Simulation summary

cubic NaLiAgSb (No. 216) | r2SCAN | energy of formation: -0.46 eV/atom
tetragonal La₃ZnN₃ (No. 123) | HSE06 (remark: doubtful: it includes the strain energy of another functional's geometry) | energy of formation: -1.08 eV/atom
Ti2PdIn (P4/mmm) | AM05 | energy of formation: -0.37 eV/atom
tetragonal Ti₂NbSi₂ (No. 127) | r2SCAN | energy of formation: -0.80 eV/atom
hexagonal BaMg₃ (No. 194) | r2SCAN | energy of formation: 0.03 eV/atom
monoclinic AgHg₂InTeSe₃ (No. 8) | PBEsol | energy of formation: -0.26 eV/atom
tetragonal Cu₂ZnHfSe₄ (No. 121) | vdW-DF3-opt1 (remark: doubtful: it includes the strain energy of another functional's geometry) | energy of formation: -0.57 eV/atom
K2HfF4BrCl (Cm) | vdW-DF3-opt1 | energy of formation: -3.07 eV/atom
orthorhombic HfMoGa (No. 74) | HSE06 | energy of formation: -0.36 eV/atom
cubic NbOsSb (No. 216) | PET-OMat-S (machine-learned potential) | energy of formation: -0.26 eV/atom
tetragonal CuRhPt₄Al₆ (No. 139) | revTPSS (remark: doubtful: it includes the strain energy of another functional's geometry) | energy of formation: -0.81 eV/atom
CsCl-type cobalt monosilicide (No. 221) | MACE-MPA-0 (machine-learned potential) | energy of formation: -0.44 eV/atom; vs measured: CoSi (P213): formation enthalpy -100 kJ/mol, or -0.52 eV/atom (298 K)
tetragonal LuZnGa₂ (No. 123) | SevenNet-0 (machine-learned potential) | energy of formation: -0.45 eV/atom
orthorhombic tricopper silicide (No. 25) | PET-MAD-S 1.6 (machine-learned potential) | energy of formation: -0.03 eV/atom; vs measured: Cu3Si (phase not stated): formation enthalpy -13.6 kJ/mol
Eu3InO (Pm-3m) | r2SCAN | energy of formation: -1.55 eV/atom
orthorhombic ordered Al₀.₅Ga₀.₅N (No. 65) | MACE-MPA-0 (machine-learned potential) | energy of formation: -0.96 eV/atom
cubic NaCaHgSb (No. 216) | r²SCAN+rVV10 | energy of formation: -0.74 eV/atom
hexagonal Zr₃Pt₂RhZn₃ (No. 189) | HSE06 (remark: doubtful: it includes the strain energy of another functional's geometry) | energy of formation: -0.87 eV/atom
VRhGe (F-43m) | RPA@r²SCAN | energy of formation: -0.43 eV/atom
rhombohedral CsNa₂BiF₆ (No. 146) | PBEsol | energy of formation: -2.63 eV/atom
ScBrI2 (C2/m) | r²SCAN+D3(BJ)+SOC | energy of formation: -1.79 eV/atom
orthorhombic Ag₃PdCu₂Sn₂ (No. 38) | SevenNet-0 (machine-learned potential) | energy of formation: -0.07 eV/atom
rhombohedral In₃Al₂As₃Sb₂ (No. 160) | rev-vdW-DF2 (remark: doubtful: it includes the strain energy of another functional's geometry) | energy of formation: -0.18 eV/atom
cubic RhNiCuIn (No. 216) | PBEsol | energy of formation: -0.12 eV/atom